First-principles data

Formula, Symmetry, Case, Functional, Remark, Result
cubic MgHfFe4, F-43m, "Hf_Mg[0], 24-site supercell", DFT (r2SCAN), -, average DOS within approximately ±0.4 eV of the Fermi level 0.675 states/eV per atom; spin polarization near E_F -38.11 %; net spin magnetisation per cell 30.96 μB; highest spin magnetic moment among all atomic sites 2.390 μB
tetragonal Ba2InO3Cl, P4/nmm, "(100) surface, 4.2 Å thin film", DFT-PBEsol, -, specific surface energy 0.65 J m⁻²
orthorhombic ordered Bi2Te0.5S2.5, Pmn2_1, -, HSE06+D3, -, enthalpy of mixing ΔH_mix from the Pnma end members Bi2S3 and Bi2Te3 28.31 meV atom⁻¹
orthorhombic Mg2RhIn, Cmcm, -, DFT-PBEsol, -, average DOS within approximately ±0.4 eV of the Fermi level 0.435 states/eV per atom; enthalpy of mixing ΔH_mix from the P63/mmc end members Rh3In and Mg3In -226.1 meV atom⁻¹
rhombohedral Ti7Sn4, R-3m, "(10-11) surface, 14.3 Å thin film", DFT (LDA), -, theoretical electronic band gap 0.00 eV
orthorhombic Bi2S2Se, Immm, -, DFT (LDA), doubtful: it includes the strain energy of another functional's geometry, heat of formation -0.27 eV atom⁻¹
Sr2TaNb4CO8, Imma, close pair, DFT (r2SCAN), -, shortest C···C pair distance d_min 2.921 Å
orthorhombic YCo2In, Pmma, -, PBEsol+DMFT, -, theoretical electronic band gap 0.00 eV